First-principles data

* (10-10) α-quartz SiO2 bearing 7.6 vicinal OH groups per nm², etch step (*O)SiF3 + HF(g) + HF(g) → *OH + HF(g) + SiF4(g) (HF breaking the last Si-O back bond, with a second HF as the proton's relay; once the site has reacted with 2 HF), 1.31 nm² cell: RPBE//r2SCAN+rVV10 (remark: r2SCAN+rVV10 missed its lab check on barriers; a higher saddle may lie on the way; the saddle covers only a later part of the step; the saddle covers only part of the step) reverse activation energy relative to the adsorbed products 2.08 eV
* otherwise uncovered (10-10) surface of GaN, reaction NH3(g) + CH3* → NH2* + CH4(g) (exchange with a surface group; the molecule's H atom bonds to the surface group's C atom, and the rest of the molecule stays on the surface) at a surface Ga atom, a neighbouring N bears H, 1.32 nm² cell: rev-vdW-DF2//r2SCAN+rVV10 (remark: not checked against measurements; a higher saddle may lie on the way; the barrier may be largely the molecule's release from another site; the saddle covers only a later part of the step; the saddle covers only part of the step) reverse activation energy from the adsorbed products 0.56 eV
* Ge DB backed by three O atoms near the Ge(110)/GeO2 interface, 2.0 Å into the amorphous GeO2 from interface 2, total charge 0, reaction: Ge• + H2 → Ge-H + H: r²SCAN (remark: one path at one site in one model; an end point may not be fully relaxed; the end is hardly a minimum; not checked against measurements) reverse reaction barrier 0.03 eV, reaction energy (negative = exothermic) 1.20 eV
* β-phase Si3N4 (0001) surface functionalized with chlorine at 6.0 atoms/nm² and NH at 6.0 groups/nm², etch step (*N)2SiCl2 + HCl(g) → (*N)SiCl3 + *NH (HCl breaking the Si-N back bond; once the site has reacted with 1 HCl; the site also has a dative bond to *NH2), 1.50 nm² cell: rev-vdW-DF2//r2SCAN+rVV10 (remark: r2SCAN+rVV10 missed its lab check on barriers; a barrierless path may exist; a higher saddle may lie on the way; includes the relief of any strain from the step before; other bonds change too; the saddle covers only a later part of the step; the saddle covers only part of the step) reverse barrier height 3.19 eV
* Si(100)-(2×1):NH2,H (1 NH2 + 1 H per dimer, all NH2 on one side of the row), reaction N-H* + SiH2(NEt2)2 → N-SiH2(NEt2)* + HNEt2 (first ligand exchange), 1.18 nm² cell: HSE06-D3(BJ)//r2SCAN+rVV10 (remark: r2SCAN+rVV10 missed its lab check on barriers; a higher saddle may lie on the way; crowded by its periodic images; the by-product is still bonded) reverse activation energy relative to the adsorbed products 0.44 eV
* Ta(110) with 4.9×10¹⁴ Cl/cm² on its terrace, etch step *TaCl2 + *Cl → TaCl3(g) (the Ta is an adatom, and takes Cl from the terrace), 1.23 nm² cell: rev-vdW-DF2//r2SCAN+rVV10 (remark: not checked against measurements; a higher saddle may lie on the way; the product is barely a minimum) reverse activation energy from the adsorbed products 0.03 eV